Calculated properties

- hexagonal Ta3IrGa5 in P-62m: PET-OMat-S (machine-learned potential) atomic volume 16.2 Å3/atom
- BaSr5Ga6 in Cm: SOGGA11 formation energy per atom -0.50 eV/atom
- monoclinic YPb2BiO6 in C2/m, with the lattice vectors of YPb2SbO6: M06-SX calculated Eg^dir 3.511 eV
- Zr3Pd4P4 in I-42m: DFT-PBEsol atomic volume 16.9 Å3/atom